Simulation summary

| compound | case | theory | remark | reactive adsorption energy relative to the gas-phase molecule (negative = exothermic) [eV] |
|---|---|---|---|---|
| Si2H6 adsorbed on bare β-Ga2O3(010) | coverage 0.73 per nm², reacted: split into Si2H5 (on O) and H (on Ga), 1 Si-H bond opened | r2SCAN+rVV10 | not checked against measurements; the surface is metastable, as it has a lower form; other products may be lower | -2.73 |
| SiCl4 adsorbed on amorphous HfO2 with 6.7 OH per nm² | coverage 0.84 per nm², reacted: split into SiCl3 (on O) and Cl (on Hf), 1 Si-Cl bond opened | r2SCAN+rVV10 | not checked against measurements; one small patch, and a learned potential made the glass; other products may be lower | -2.05 |